DFT results

MgSSe2Zn2 [Imm2] by r²SCAN+D4 => calculated width of the largest electronic gap close to EF 2.360 eV, calculated highest occupied to lowest unoccupied eigenvalue gap 2.360 eV
HfS8TiZr2 [P3m1], vanadium substitutional on titanium, 1 out of 4 by B1WC (remark: doubtful: the run may have ended in a false, metastable or unconverged electronic or spin state) => calculated width of the largest electronic gap close to EF 0.259 eV, calculated highest occupied to lowest unoccupied eigenvalue gap 0.000 eV
AsGaIn4Sb4 [Imm2], V_Sb (q = 0) center (site 2 of 4), 30 atoms per supercell by r²SCAN => calculated width of the largest electronic gap close to EF 0.228 eV, calculated highest occupied to lowest unoccupied eigenvalue gap 0.000 eV
4H-carborundum, Re_Si center (site 1 of 2), 1 out of 16 by r²SCAN => calculated width of the largest electronic gap close to EF 1.072 eV, calculated highest occupied to lowest unoccupied eigenvalue gap 0.000 eV; vs lab value: undoped SiC (4H, P63mc): band gap = 3.23 eV (indirect)